Simulation summary

Formula, Symmetry, System, Functional, Remark, Result
Hf4CN3, Pm-3m, "neutral C vacancy defect, 32 atoms/cell", vdW-DF, -, density of states within about 0.4 eV of the Fermi energy 0.317 states/eV per atom
NbWSe3Te, Pm, "P atom occupying a Se lattice site (site 4 of 6), with 16.7% phosphorus", LDA+SOC, -, density of states within about 0.4 eV of the Fermi energy 0.438 states/eV per atom
Ti4MoAl3, Cm, "ε_biaxial = -3%, strain plane (100) in the ordered-cell basis", RPBE, -, density of states within about 0.4 eV of the Fermi energy 0.926 states/eV per atom
TiSi, Cmmm, "Bi atom occupying a Si lattice site, 1 out of 16", DFT (PBEsol), -, density of states within about 0.4 eV of the Fermi energy 0.641 states/eV per atom
MnRu3, P63/mmc, "neutral Ru-on-Mn antisite, 24 atoms/cell", DFT (PBEsol), -, density of states within about 0.4 eV of the Fermi energy 0.885 states/eV per atom; spin polarisation near the Fermi level 0.48 %
GeSiC, C2/m, "Ga atom occupying a Si lattice site, with 25% gallium", DFT (PBEsol), -, density of states within about 0.4 eV of the Fermi energy 0.088 states/eV per atom
Ti2TaWN4, P3m1, "O atom occupying a N lattice site (next to 3 Ti and 3 W), 1 out of 16", DFT (PBEsol), -, density of states within about 0.4 eV of the Fermi energy 0.386 states/eV per atom
BaNbO3, P63/mmc, "Cs atom occupying a Ba lattice site (site 1 of 2), 1 out of 6", DFT (PBE), -, density of states within about 0.4 eV of the Fermi energy 0.244 states/eV per atom
Si3C2Sn, Cm, -, rev-vdW-DF2, doubtful, density of states within about 0.4 eV of the Fermi energy 0.115 states/eV per atom
NaCl-type GdSb, -, "Bi atom occupying a Sb lattice site, 1 out of 16", DFT (r2SCAN), -, density of states within about 0.4 eV of the Fermi energy 0.108 states/eV per atom; spin polarisation near the Fermi level 23.75 %; net spin magnetic moment per cell 112.2 μ_B; maximum local spin moment 7.042 μ_B
Nb2W2S5Se3, P3m1, "neutral S-on-W antisite (next to 3 S and 3 Se), 36 atoms/cell", GFN1-xTB (tight binding), -, density of states within about 0.4 eV of the Fermi energy 0.648 states/eV per atom
TaMoS3Se, P3m1, "neutral Se-on-S antisite (site 2 of 3), 24-atom cell", PBE+D3(BJ), doubtful, density of states within about 0.4 eV of the Fermi energy 0.349 states/eV per atom
TaNbN, P3m1, "Se atom occupying a N lattice site, 1 out of 9", DFT (PBEsol), -, density of states within about 0.4 eV of the Fermi energy 0.478 states/eV per atom
MoSiAs, P4/nmm, "Sb substituting for Si, 1 in 8", PW91, -, density of states within about 0.4 eV of the Fermi energy 0.548 states/eV per atom
SrCa3, Pm-3m, -, BLYP, -, density of states within about 0.4 eV of the Fermi energy 1.274 states/eV per atom
Ta3Ga2, P4/mbm, "Pb atom occupying a Ga lattice site, 1 out of 12", optB88-vdW, -, density of states within about 0.4 eV of the Fermi energy 0.372 states/eV per atom
ZrTi2V2N5, Immm, -, DFT (PBE), -, density of states within about 0.4 eV of the Fermi energy 0.619 states/eV per atom
Hf2Zr3N5, R-3m, "O atom occupying a N lattice site (site 3 of 3), with 6.67% oxygen", PW91, -, density of states within about 0.4 eV of the Fermi energy 0.320 states/eV per atom
Pb4C3Ge, P-4m2, "B substituting for C (site 1 of 2), 8.33% B", PBE+D3, "doubtful: the average over energy may be far from the value at the Fermi level itself, and can even change the other way", density of states within about 0.4 eV of the Fermi energy 0.160 states/eV per atom
Re2SbS2, P21/m, -, DFT (PBEsol), -, density of states within about 0.4 eV of the Fermi energy 0.481 states/eV per atom
A15 Nb3Al, Pm-3n, -, SCAN, -, density of states within about 0.4 eV of the Fermi energy 1.178 states/eV per atom
ThAu, Cmcm, "neutral Au-on-Th antisite, 24 atoms/cell", DFT (r2SCAN), -, density of states within about 0.4 eV of the Fermi energy 0.898 states/eV per atom
TaWO4, Cmmm, -, DFT (r2SCAN), doubtful: the cell's symmetry or starting geometry may have kept it from a lower structure, density of states within about 0.4 eV of the Fermi energy 0.409 states/eV per atom
PtCuAl4, R-3m, -, r²SCAN+D3(BJ), -, density of states within about 0.4 eV of the Fermi energy 0.331 states/eV per atom